- Si(100)-(2×1), with one NH2 and one H on each dimer, and every NH2 on the same side of the row, band of the Si-N stretch of NH bonded to Mo and Si (mixed with the Mo-N stretch of NH bonded to Mo and Si; the higher in wavenumber of 2 such; one mode per cell) at the reacting site after the step N-H* + MoO2Cl2 → N-MoO2Cl* + HCl, 1.2 nm² cell: PBEsol (remark: the product may have lower forms) harmonic normal-mode frequency 848 cm^-1
- bare (0001)-oriented Ru, band of the antisymmetric deformation of CH3 bonded to N (mixed with the umbrella of CH3 bonded to N; the higher in wavenumber of 2 such; 2 modes per cell) at the reacting site after the step SiMe3* → SiMe2* + Me* (earlier: SiMe3(NMe2) dissociates at its bond to NMe2), A_cell = 1.0 nm²: PBEsol (remark: such values missed their lab check in r2SCAN+rVV10; the product may have lower forms) mean harmonic wavenumber weighted by IR intensity 1427 cm^-1
- bare (110)-oriented Mo, band of the bend of CH bonded to two C and Co (the 5th highest in wavenumber of 6 such; 2 modes per cell) at the reacting site after the step CoCp(CO)2 → Co(C5H5)(CO)* + CO*, A_cell = 1.1 nm²: r²SCAN+rVV10 (remark: such values missed their lab check in r2SCAN+rVV10; the product may have lower forms) mean harmonic wavenumber weighted by IR intensity 919 cm^-1, harmonic wavenumber ν̃ of the deuterated analogue (D instead of H) 736 cm^-1
- amorphous SiO2 with 4.1 OH/nm², gain peak (mostly the symmetric C-H stretch of CH3 bonded to N) in the infrared difference spectrum (after less before, reacting groups only, field normal to the surface, 20 cm-1 line width) of the step O-H* + O-Hf(C5H5)(NMe2)2* → (O)2Hf(C5H5)(NMe2)* + HNMe2 (earlier: HfCp(NMe2)3 binds at O-H and loses NMe2 as HNMe2), A_cell = 1.5 nm²: r²SCAN+rVV10 (remark: such values missed their lab check in r2SCAN+rVV10; one small patch, and a learned potential made the glass; the product may have lower forms) harmonic normal-mode frequency 2960 cm^-1
- ordered Hf0.5Zr0.5O2 (space group Pc, No. 7), Si_{Hf}–C_{O} pair, polar orthorhombic phase, Hf and Zr in alternate (001) planes, charge +2, at a 4-fold site of O, C1 symmetry, local vibrational mode: the 2nd highest of 3, mainly a stretch of O-Si: HSE06 at r²SCAN's lattice (remark: its lab check passed, but had no case like this; may lie within the host's longitudinal optical band) mode frequency (harmonic) 845 cm^-1
- monoclinic HfO2 (space group P21/c, No. 14), La_{Hf}–C_{O} pair, charge 0, at a 4-fold site of O, C1 symmetry, local vibrational mode: the 2nd highest of 2, an asymmetric Hf-C-Hf stretch: PBEsol at r²SCAN's lattice (remark: its lab check passed, but had no case like this; may lie within the host's longitudinal optical band) mode frequency (harmonic) 813 cm^-1
- amorphous InGaZnO4 with 6.9 OH/nm², band of the O-H stretch of weakly hydrogen-bonded OH bonded to Ga (one mode per cell) at the reacting site before the step O-GaMe2* + H2O → O-GaMe(OH)* + CH4 (earlier: GaMe3 binds at O-H and loses Me as CH4), A_cell = 1.2 nm²: PBEsol (remark: such values missed their lab check in r2SCAN+rVV10; one small patch, and a learned potential made the glass; noisy force constants) harmonic normal-mode frequency 3481 cm^-1
- β-N4Si3 (space group P63/m, No. 176), Si_{N}–Ge_{Si} pair, charge +2, Cs symmetry, local vibrational mode: the 2nd highest of 3, mostly of atoms other than the defect's Si, in a phonon gap: HSE06 at r²SCAN's lattice (remark: its lab check passed, but had no case like this) mode frequency (harmonic) 811 cm^-1
- (0001)-oriented α-Al2O3 with a hydroxylated surface (15.3 bridging OH sites/nm²), band of the symmetric Mo-F stretch of F bonded to Mo (mixed with the Al-O stretch of OH bonded to two Al; bend of OH bonded to two Al; one mode per cell) at the reacting site before the step O-H* + O-MoF5* → (O)2MoF4* + HF (earlier: MoF6 binds at O-H and loses F as HF), A_cell = 1.4 nm²: r²SCAN+rVV10 (remark: such values missed their lab check in r2SCAN+rVV10; less sure, as it couples to atoms that were held) harmonic normal-mode frequency 684 cm^-1
- hexagonal La2O3, Ge_{La}–Al_{La} pair, charge -1, C1 but nearly Cs symmetry, local vibrational mode: the 4th highest of 4: r2SCAN (remark: its lab check passed, but had no case like this) mode frequency (harmonic) 608 cm^-1
- tetragonal GeO2, V_{O}–Si_{Ge} pair, charge 0, C2v symmetry, local vibrational mode: the 2nd highest of 2, in a phonon gap: RPBE at r²SCAN's lattice (remark: its lab check passed, but had no case like this; may lie within the host's longitudinal optical band) mode frequency (harmonic) 468 cm^-1
- monoclinic Ga2O3, V_{O}–Be_{Ga} pair, charge -1, at a 6-fold site of Ga and a 3-fold site of O, C1 but nearly Cs symmetry, local vibrational mode: the highest of 2: r2SCAN (remark: its lab check passed, but had no case like this) mode frequency (harmonic) 900 cm^-1
- bare (111)-oriented Rh, band of the symmetric Rh-N stretch of N bonded to two C and two Rh (mixed with the motion of the slab's own bonds; one mode per cell) at the reacting site before the step NMe2* + H* → HNMe2 (earlier: HNMe2 dissociates at a bond to H), A_cell = 1.0 nm²: r²SCAN+rVV10 (remark: such values missed their lab check in r2SCAN+rVV10) harmonic normal-mode frequency 319 cm^-1, harmonic wavenumber ν̃ of the deuterated analogue (D instead of H) 295 cm^-1
- Ge, Si_{Ge}–N_{Ge} pair, at the measured lattice, charge -1, Cs symmetry, local vibrational mode: the 3rd highest of 5, mainly a stretch of Ge-Si: HSE06 vibrational wavenumber in the harmonic approximation using a cell with 64 sites and a single k point 388 cm^-1
- GaN, N_{i}–B_{Ga} pair, charge -1, Cs symmetry, local vibrational mode: the 3rd highest of 10, shared by the defect's N and B: HSE06 at r²SCAN's lattice mode frequency (harmonic) 841 cm^-1
- zincblende SZn, point defect S_{Zn}, charge +2, Cs symmetry, local vibrational mode: the highest of 3 found about its light atoms, mainly a stretch of S-S: PBEsol at r²SCAN's lattice (remark: the structure may be metastable in r2SCAN; the ground state's spin is unsure; the defect has a further local mode, which wasn't calculated) vibrational wavenumber in the harmonic approximation using a cell with 64 sites and a single k point 520 cm^-1